{"formula": "Cs2SnSe3 (cesium tin selenide)", "sg": "C2/m, no. 12", "xc": "r2SCAN+rVV10", "highest principal lattice thermal conductivity (LTC) at room temperature from an r2SCAN phonon BTE calculation [W/(m·K)]": 0.48}
{"formula": "SmBS3", "sg": "Pna21", "xc": "r²SCAN", "highest principal lattice thermal conductivity (LTC) at room temperature from an r2SCAN phonon BTE calculation [W/(m·K)]": 2.09}
{"formula": "AuAsO4", "sg": "C2/c", "xc": "r²SCAN", "highest principal lattice thermal conductivity (LTC) at room temperature from an r2SCAN phonon BTE calculation [W/(m·K)]": 12.50, "κ_L(isotopically pure)/κ_L(natural) − 1 (r2SCAN, 300 K) [%]": 0.04}
{"formula": "Dy2TeSe2", "sg": "Immm, no. 71", "xc": "r²SCAN", "highest principal lattice thermal conductivity (LTC) at room temperature from an r2SCAN phonon BTE calculation [W/(m·K)]": 4.35}
{"formula": "telluronevskite (Bi3TeSe2)", "case": "temperature: 300", "xc": "r2SCAN+rVV10", "remark": "without scattering by electrons; metallic, and in good metals electrons carry most of the heat; the lattice part leaves out scattering by electrons, so may be too high", "highest principal lattice thermal conductivity (LTC) at room temperature from an r2SCAN phonon BTE calculation [W/(m·K)]": 1.70, "κ_L (avg., isotopically pure, 300 K, r2SCAN-BTE) [W/(m·K)]": 1.25}
{"formula": "ordered BeSiSb1.5P0.5", "sg": "C2, no. 5", "xc": "r²SCAN", "highest principal lattice thermal conductivity (LTC) at room temperature from an r2SCAN phonon BTE calculation [W/(m·K)]": 57.04}
{"formula": "Er7IrI12 (erbium iridium iodide)", "sg": "R-3, no. 148", "xc": "r²SCAN", "highest principal lattice thermal conductivity (LTC) at room temperature from an r2SCAN phonon BTE calculation [W/(m·K)]": 0.65}
{"formula": "Zn2GeS4", "sg": "I-4", "case": "temperature: 300", "xc": "r²SCAN", "highest principal lattice thermal conductivity (LTC) at room temperature from an r2SCAN phonon BTE calculation [W/(m·K)]": 11.55, "κ_L (avg., isotopically pure, 300 K, r2SCAN-BTE) [W/(m·K)]": 11.64, "relative weight of four-phonon processes in the scattering of heat-conducting phonons at room temperature (r2SCAN Boltzmann transport) [%]": 6.6, "phonon mean-free-path at a normalised accumulated thermal conductivity of 0.5 at room temperature (Peierls–Boltzmann equation, r²SCAN) [nm]": 144.6, "a-axis lattice thermal conductivity at room temperature (r2SCAN, phonon BTE) [W/(m·K)]": 11.55, "κ_lat,b (300 K, BTE, r2SCAN) [W/(m·K)]": 11.55}
{"formula": "Mg4TeS3", "sg": "R3m", "xc": "r2SCAN+rVV10", "highest principal lattice thermal conductivity (LTC) at room temperature from an r2SCAN phonon BTE calculation [W/(m·K)]": 14.97}
{"formula": "CdBe4Te5 (cadmium beryllium telluride)", "sg": "I-4, no. 82", "case": "temperature: 300", "xc": "r²SCAN", "highest principal lattice thermal conductivity (LTC) at room temperature from an r2SCAN phonon BTE calculation [W/(m·K)]": 11.77, "κ_L (avg., isotopically pure, 300 K, r2SCAN-BTE) [W/(m·K)]": 12.61, "relative weight of four-phonon processes in the scattering of heat-conducting phonons at room temperature (r2SCAN Boltzmann transport) [%]": 7.3, "phonon mean-free-path at a normalised accumulated thermal conductivity of 0.5 at room temperature (Peierls–Boltzmann equation, r²SCAN) [nm]": 173.6, "a-axis lattice thermal conductivity at room temperature (r2SCAN, phonon BTE) [W/(m·K)]": 11.77, "κ_lat,b (300 K, BTE, r2SCAN) [W/(m·K)]": 11.77}
{"formula": "ZnInAsSe", "sg": "R3m", "xc": "r2SCAN+rVV10", "highest principal lattice thermal conductivity (LTC) at room temperature from an r2SCAN phonon BTE calculation [W/(m·K)]": 10.59}
{"formula": "CuGeAsTe", "sg": "Pca21", "case": "temperature: 300", "xc": "r²SCAN", "remark": "without scattering by electrons", "highest principal lattice thermal conductivity (LTC) at room temperature from an r2SCAN phonon BTE calculation [W/(m·K)]": 7.45, "κ_L (avg., isotopically pure, 300 K, r2SCAN-BTE) [W/(m·K)]": 7.21, "a-axis lattice thermal conductivity at room temperature (r2SCAN, phonon BTE) [W/(m·K)]": 6.69, "κ_lat,b (300 K, BTE, r2SCAN) [W/(m·K)]": 7.11, "c-axis lattice thermal conductivity at room temperature from the Boltzmann transport equation with r2SCAN [W/(m·K)]": 7.45}
{"formula": "NbI3Cl", "sg": "C2/m, no. 12", "xc": "r2SCAN+rVV10", "highest principal lattice thermal conductivity (LTC) at room temperature from an r2SCAN phonon BTE calculation [W/(m·K)]": 3.25}
{"formula": "M-LiTa3O8", "xc": "r²SCAN", "highest principal lattice thermal conductivity (LTC) at room temperature from an r2SCAN phonon BTE calculation [W/(m·K)]": 4.10}
{"formula": "InVO4", "sg": "Cmcm", "xc": "r²SCAN", "highest principal lattice thermal conductivity (LTC) at room temperature from an r2SCAN phonon BTE calculation [W/(m·K)]": 14.95}
{"formula": "zinc tin nitride (ZnSnN2)", "sg": "P3m1, no. 156", "case": "temperature: 300", "xc": "r²SCAN", "highest principal lattice thermal conductivity (LTC) at room temperature from an r2SCAN phonon BTE calculation [W/(m·K)]": 8.18, "κ_L (avg., isotopically pure, 300 K, r2SCAN-BTE) [W/(m·K)]": 7.74, "relative weight of four-phonon processes in the scattering of heat-conducting phonons at room temperature (r2SCAN Boltzmann transport) [%]": 11.0, "phonon mean-free-path at a normalised accumulated thermal conductivity of 0.5 at room temperature (Peierls–Boltzmann equation, r²SCAN) [nm]": 35.9, "a-axis lattice thermal conductivity at room temperature (r2SCAN, phonon BTE) [W/(m·K)]": 7.35, "κ_lat,b (300 K, BTE, r2SCAN) [W/(m·K)]": 7.35}
{"formula": "brownmillerite Sr2ScGaO5", "xc": "r²SCAN", "highest principal lattice thermal conductivity (LTC) at room temperature from an r2SCAN phonon BTE calculation [W/(m·K)]": 3.18}
{"formula": "Y3CoO6 (yttrium cobalt oxide)", "sg": "R-3, no. 148", "case": "temperature: 300", "xc": "r²SCAN", "highest principal lattice thermal conductivity (LTC) at room temperature from an r2SCAN phonon BTE calculation [W/(m·K)]": 12.81, "κ_L (avg., isotopically pure, 300 K, r2SCAN-BTE) [W/(m·K)]": 11.63, "relative weight of four-phonon processes in the scattering of heat-conducting phonons at room temperature (r2SCAN Boltzmann transport) [%]": 2.1, "phonon mean-free-path at a normalised accumulated thermal conductivity of 0.5 at room temperature (Peierls–Boltzmann equation, r²SCAN) [nm]": 110.6, "a-axis lattice thermal conductivity at room temperature (r2SCAN, phonon BTE) [W/(m·K)]": 12.81, "κ_lat,b (300 K, BTE, r2SCAN) [W/(m·K)]": 12.81}
{"formula": "LuTa3O9 (lutetium tantalum oxide)", "sg": "P21/m, no. 11", "xc": "r²SCAN", "highest principal lattice thermal conductivity (LTC) at room temperature from an r2SCAN phonon BTE calculation [W/(m·K)]": 7.73}
{"formula": "CuHg2AlTe4 (copper mercury aluminum telluride)", "sg": "I-4, no. 82", "case": "temperature: 300", "xc": "r2SCAN+rVV10", "highest principal lattice thermal conductivity (LTC) at room temperature from an r2SCAN phonon BTE calculation [W/(m·K)]": 1.25, "κ_L (avg., isotopically pure, 300 K, r2SCAN-BTE) [W/(m·K)]": 1.17, "relative weight of four-phonon processes in the scattering of heat-conducting phonons at room temperature (r2SCAN Boltzmann transport) [%]": 27.1, "phonon mean-free-path at a normalised accumulated thermal conductivity of 0.5 at room temperature (Peierls–Boltzmann equation, r²SCAN) [nm]": 98.5, "a-axis lattice thermal conductivity at room temperature (r2SCAN, phonon BTE) [W/(m·K)]": 1.12, "κ_lat,b (300 K, BTE, r2SCAN) [W/(m·K)]": 1.12}
{"formula": "LiGe2N3", "sg": "Cmc21, no. 36", "xc": "r²SCAN", "highest principal lattice thermal conductivity (LTC) at room temperature from an r2SCAN phonon BTE calculation [W/(m·K)]": 61.88}
{"formula": "ScBr2Cl", "sg": "C2/m, no. 12", "xc": "r2SCAN+rVV10", "highest principal lattice thermal conductivity (LTC) at room temperature from an r2SCAN phonon BTE calculation [W/(m·K)]": 2.85}
{"formula": "rock-salt BaS", "sg": "Fm-3m", "xc": "r²SCAN", "highest principal lattice thermal conductivity (LTC) at room temperature from an r2SCAN phonon BTE calculation [W/(m·K)]": 7.59}
{"formula": "Cd5TeS4", "sg": "I-4", "case": "temperature: 300", "xc": "r2SCAN+rVV10", "highest principal lattice thermal conductivity (LTC) at room temperature from an r2SCAN phonon BTE calculation [W/(m·K)]": 5.16, "κ_L (avg., isotopically pure, 300 K, r2SCAN-BTE) [W/(m·K)]": 4.94, "relative weight of four-phonon processes in the scattering of heat-conducting phonons at room temperature (r2SCAN Boltzmann transport) [%]": 22.6, "phonon mean-free-path at a normalised accumulated thermal conductivity of 0.5 at room temperature (Peierls–Boltzmann equation, r²SCAN) [nm]": 143.6, "a-axis lattice thermal conductivity at room temperature (r2SCAN, phonon BTE) [W/(m·K)]": 5.16, "κ_lat,b (300 K, BTE, r2SCAN) [W/(m·K)]": 5.16}
{"formula": "NaMg4P3 (sodium magnesium phosphide)", "sg": "R-3m, no. 166", "xc": "r2SCAN+rVV10", "highest principal lattice thermal conductivity (LTC) at room temperature from an r2SCAN phonon BTE calculation [W/(m·K)]": 3.41}
{"formula": "CaMgZnAs2 (calcium magnesium zinc arsenide)", "sg": "P3m1, no. 156", "case": "temperature: 300", "xc": "r2SCAN+rVV10", "highest principal lattice thermal conductivity (LTC) at room temperature from an r2SCAN phonon BTE calculation [W/(m·K)]": 5.34, "κ_L (avg., isotopically pure, 300 K, r2SCAN-BTE) [W/(m·K)]": 4.91, "relative weight of four-phonon processes in the scattering of heat-conducting phonons at room temperature (r2SCAN Boltzmann transport) [%]": 9.2, "phonon mean-free-path at a normalised accumulated thermal conductivity of 0.5 at room temperature (Peierls–Boltzmann equation, r²SCAN) [nm]": 22.3, "a-axis lattice thermal conductivity at room temperature (r2SCAN, phonon BTE) [W/(m·K)]": 5.34, "κ_lat,b (300 K, BTE, r2SCAN) [W/(m·K)]": 5.34}
{"formula": "chalcopyrite magnesium germanium phosphide", "xc": "r²SCAN", "highest principal lattice thermal conductivity (LTC) at room temperature from an r2SCAN phonon BTE calculation [W/(m·K)]": 25.86, "κ_L (avg., isotopically pure, 300 K, r2SCAN-BTE) [W/(m·K)]": 24.99, "relative weight of four-phonon processes in the scattering of heat-conducting phonons at room temperature (r2SCAN Boltzmann transport) [%]": 6.4, "phonon mean-free-path at a normalised accumulated thermal conductivity of 0.5 at room temperature (Peierls–Boltzmann equation, r²SCAN) [nm]": 197.0, "a-axis lattice thermal conductivity at room temperature (r2SCAN, phonon BTE) [W/(m·K)]": 22.57, "κ_lat,b (300 K, BTE, r2SCAN) [W/(m·K)]": 22.57}
{"formula": "Cd2UO5 (cadmium uranium oxide)", "sg": "C2/c, no. 15", "xc": "r²SCAN", "highest principal lattice thermal conductivity (LTC) at room temperature from an r2SCAN phonon BTE calculation [W/(m·K)]": 1.71}
{"formula": "Er2GeO5", "sg": "P21/c, no. 14", "xc": "r²SCAN", "highest principal lattice thermal conductivity (LTC) at room temperature from an r2SCAN phonon BTE calculation [W/(m·K)]": 4.54}
{"formula": "Ge2Te3", "sg": "C2/c, no. 15", "case": "temperature: 300, grain: 20", "xc": "r2SCAN+rVV10", "highest principal lattice thermal conductivity (LTC) at room temperature from an r2SCAN phonon BTE calculation [W/(m·K)]": 0.69, "κ_L (avg., isotopically pure, 300 K, r2SCAN-BTE) [W/(m·K)]": 0.60, "relative weight of four-phonon processes in the scattering of heat-conducting phonons at room temperature (r2SCAN Boltzmann transport) [%]": 16.1, "phonon mean-free-path at a normalised accumulated thermal conductivity of 0.5 at room temperature (Peierls–Boltzmann equation, r²SCAN) [nm]": 5.4, "a-axis lattice thermal conductivity at room temperature (r2SCAN, phonon BTE) [W/(m·K)]": 0.68, "κ_lat,b (300 K, BTE, r2SCAN) [W/(m·K)]": 0.69}
{"formula": "CdAl4Sb4S", "sg": "Cm, no. 8", "case": "temperature: 300", "xc": "r²SCAN", "highest principal lattice thermal conductivity (LTC) at room temperature from an r2SCAN phonon BTE calculation [W/(m·K)]": 9.85, "κ_L (avg., isotopically pure, 300 K, r2SCAN-BTE) [W/(m·K)]": 7.82, "relative weight of four-phonon processes in the scattering of heat-conducting phonons at room temperature (r2SCAN Boltzmann transport) [%]": 18.1, "phonon mean-free-path at a normalised accumulated thermal conductivity of 0.5 at room temperature (Peierls–Boltzmann equation, r²SCAN) [nm]": 178.2, "a-axis lattice thermal conductivity at room temperature (r2SCAN, phonon BTE) [W/(m·K)]": 6.93, "κ_lat,b (300 K, BTE, r2SCAN) [W/(m·K)]": 9.85}
{"formula": "CuMgInTe3 (copper magnesium indium telluride)", "sg": "C2221, no. 20", "case": "temperature: 300", "xc": "r2SCAN+rVV10", "highest principal lattice thermal conductivity (LTC) at room temperature from an r2SCAN phonon BTE calculation [W/(m·K)]": 7.08, "κ_L (avg., isotopically pure, 300 K, r2SCAN-BTE) [W/(m·K)]": 6.50, "relative weight of four-phonon processes in the scattering of heat-conducting phonons at room temperature (r2SCAN Boltzmann transport) [%]": 19.2, "phonon mean-free-path at a normalised accumulated thermal conductivity of 0.5 at room temperature (Peierls–Boltzmann equation, r²SCAN) [nm]": 153.1, "a-axis lattice thermal conductivity at room temperature (r2SCAN, phonon BTE) [W/(m·K)]": 5.06, "κ_lat,b (300 K, BTE, r2SCAN) [W/(m·K)]": 7.05}